* PtSiTh in P6_3/mmc: DFT-r2SCAN ΔE_f -1.25 eV/atom
* Li2NiSb in F-43m: DFT-r2SCAN ΔE_f -0.47 eV/atom
* BrCl3Pb in C2/m: DFT-r2SCAN ΔE_f -0.85 eV/atom
* Br2F2Te in Fmm2: DFT-r2SCAN ΔE_f -1.22 eV/atom
* Hf3N2S in R3m: DFT-r2SCAN ΔE_f -1.62 eV/atom
* Br4ClO3Y in P-1: r2SCAN+rVV10 ΔE_f -0.96 eV/atom
* NaBaCoH6 in F-43m: DFT-PBEsol ΔE_f -0.43 eV/atom
* CaGaO6SbSr in R3: DFT-r2SCAN ΔE_f -2.46 eV/atom
* LiBi3 in P4/mmm: r2SCAN+rVV10 ΔE_f -0.17 eV/atom
* BiInTe2 in R-3m: r2SCAN+rVV10 ΔE_f -0.29 eV/atom
* GaSi2As in R3m: DFT-r2SCAN ΔE_f -0.18 eV/atom
* InPS4 in I-4: r2SCAN+rVV10 ΔE_f -0.49 eV/atom
* F7GeLu in P6_3/m: DFT-r2SCAN ΔE_f -3.41 eV/atom
* AsIrSc in Pnma: DFT-r2SCAN ΔE_f -1.06 eV/atom
* BaMg5 in P6/mmm: DFT-r2SCAN ΔE_f -0.07 eV/atom
* F6Ge2Ti in C2/m: r2SCAN+D4 ΔE_f -2.56 eV/atom
* GeS3Sc in R-3: DFT (LDA) ΔE_f -1.11 eV/atom
* Al2Li2Zn in R-3m: DFT-r2SCAN ΔE_f -0.11 eV/atom
* Au2CuZn in Fm-3m: DFT-r2SCAN ΔE_f -0.15 eV/atom
* CaGaZn in P-6m2: DFT-PBEsol ΔE_f -0.42 eV/atom
* Cl2O3SeZn2 in Pccn: r2SCAN+D4 ΔE_f -1.30 eV/atom
* Ba2H3I in P-3m1: DFT-r2SCAN ΔE_f -1.06 eV/atom
* Nb2O4(TeO3) in P212121: r2SCAN+D4 ΔE_f -2.33 eV/atom
* N3NaNi3Sr2 in Pmmm: r2SCAN+rVV10 ΔE_f -0.47 eV/atom